1. hexagonal Al1 N1 Ti2 in P6$_3$/mmc, vacancy-assisted Rh migration, on the Al sublattice, in a pair with one Al vacancy: optB86b-vdW on r²SCAN geometries (remark: not checked against measurements) solute–vacancy binding energy (positive = attractive) -0.04 eV